Crystal; Symmetry; System; Method; Remark; Result
Nb3CN2; P-6m2; -; DFT-PBEsol; -; density of states within about 0.4 eV of the Fermi energy 0.381 states/eV per atom
PtSSe; -; sheet; PBE+D3(BJ); doubtful; conduction band minimum below the vacuum level 4.10 eV
Li2SrTaNbO7; P4/mmm, tetragonal; superlattice, 2/2 stacking; MACE-MPA-0+D3(BJ) (machine-learned potential); -; ΔHf -2.91 eV/atom
tungsten disulphide; -; sheet, 180°-twisted bilayer, S-on-W stacking; HSE06@PBE; -; calculated Eg 1.88 eV
BaCaAl4Pb2Si2; P3m1; 2 + 2 superlattice; DFT-PBE; -; density of states within about 0.4 eV of the Fermi energy 0.290 states/eV per atom
Ru2Co3Ni3; P-4m2; -; DFT-PBE; -; "D_calc 9.779 g/cm³; mean nearest-neighbour distance 2.542 Å; unit-cell edge length a 3.633 Å; unit-cell edge length c 7.140 Å; mean separation ⟨d⟩ between ruthenium and its 12 closest neighbors 2.554 Å"
Fe2MnCoB4; Pm, monoclinic; superlattice, 2/2 stacking; DFT-PBE; -; "D_calc 6.962 g/cm³; mean nearest-neighbour distance 1.963 Å; unit-cell edge length a 5.379 Å; lattice parameter b 2.975 Å; unit-cell edge length c 8.012 Å; ∠(a, c) of the conventional cell 90.23 deg"
PtNiSiGe; Pm, monoclinic; superlattice, 1/1 stacking; PET-OMat-S (machine-learned potential); -; "VRH shear modulus G 50.78 GPa; isotropic Young's modulus in the Voigt–Reuss–Hill (VRH) scheme 136.5 GPa; maximum phonon frequency at Γ (simulation cell) 401.5 1/cm"
MoSSe; P-6m2, hexagonal; -; PBE+D3(BJ); doubtful; static dielectric constant κ 14.1
Ca2Mg2As2IBr; Pmm2, orthorhombic; superlattice, 1/1 stacking; PBE+D3; -; V/N 34.9 Å3/atom
Bi2FeRuO6; R3, rhombohedral; superlattice, 1/1 stacking; DFT-PBEsol; -; V/N 12.1 Å3/atom
indium monoselenide; -; sheet, bilayer, one layer rotated by 180°, Se at the hollow site; PET-MAD-S 1.6+D3(BJ) (machine-learned potential); -; bilayer E_bind per unit area 0.298 J m-2
Tl2TeCl6; Fm-3m; -; PW91; -; electron band mass 0.45 m_0
CaLaPbSn5; Pmm2, orthorhombic; superlattice, 1/1 stacking; DFT-PBEsol; -; density of states within about 0.4 eV of the Fermi energy 0.470 states/eV per atom
In2GaSe4; -; sheet, 2L, θ = 180°, Se atop Se; r2SCAN+D3(BJ); doubtful; work function φ 4.12 eV
germanium carbide; -; sheet, 2L, parallel, top-layer C over bottom-layer Ge; DFT (LDA); -; bilayer E_bind per unit area 0.237 J m-2